hafnium titanate in Pnc2, No. 30, ε_biax = +2.4% in the (001) plane / PBEsol / hole effective mass m_h* harmonically averaged over directions: 1.450 m0 / strain energy: 14.35 meV per atom / average of the two in-plane principal stresses (tension taken as positive): 8.545 GPa
W3MoS4Se4 in Pm, No. 6, -1.5% uniaxial deformation along [010] / PBE+D3(BJ) / atomic volume: 18.4 A^3/atom
rhombohedral aluminum carbide, ε_biax = +2.4% in the (11-20) plane / r2SCAN / calculated minimum vertical band gap: 2.191 eV
In3P2Sb in I-4m2 / MACE-MPA-0 (machine-learned potential) / K_0: 56 GPa